compound	symmetry	case	functional	result
Sn2PbSe2Te (11-20) surface	P3m1	film 4.3 angstroms in thickness	HISS+SOC	calculated E_g^dir 1.818 eV
RbCaCl3	I4/mcm	(100) surface, 7.4 Å film	HSE06 hybrid DFT	calculated E_g^dir 6.210 eV
Cs3IrH6	Fm-3m	(110) surface, 9.5 Å film	HISS+SOC	calculated E_g^dir 2.521 eV
SnPbSSe (010) surface	Cm	film 4.2 angstroms in thickness	DFT-LDA	calculated E_g^dir 1.215 eV
SnPbSTe (010) surface	Cm	film 4.3 angstroms in thickness	DFT (PBEsol)	calculated E_g^dir 1.360 eV
InAl2P2As	I-4m2	(100) surface, 6.0 Å film	HSE06 hybrid DFT	calculated E_g^dir 1.322 eV
ordered MgBr0.5I1.5	Pm	two-dimensional crystal, 2-layer	HSEsol	calculated E_g^dir 4.545 eV; directionally averaged hole effective mass (harmonic mean) 0.485 m0
InGa4P4Sb	Imm2	(100) surface, 4.0 Å film	HSE06 hybrid DFT	calculated E_g^dir 2.273 eV